HSE gives a P_Si center (site 9 of 9) in monoclinic Ge7Si9 in Cm, No. 8 (1/27 substitution) a theoretical largest E_g near the Fermi energy of 0.906 eV and a theoretical ε(lowest unoccupied) − ε(highest occupied) of 0.000 eV.
r²SCAN predicts that trigonal Sn3Ge3Se5Te in P3m1, No. 156 has a theoretical largest E_g near the Fermi energy of 0.261 eV and a theoretical ε(lowest unoccupied) − ε(highest occupied) of 0.261 eV.
HSE gives a neutral Sn-on-Pb antisite in PbSn2S3 in P-1 (36-atom cell) a theoretical largest E_g near the Fermi energy of 1.429 eV and a theoretical ε(lowest unoccupied) − ε(highest occupied) of 1.429 eV.
HSE predicts that N substituting for Ge (site 2 of 5) in Ge5Si in P21 (1 in 20) has a theoretical largest E_g near the Fermi energy of 0.513 eV and a theoretical ε(lowest unoccupied) − ε(highest occupied) of 0.000 eV.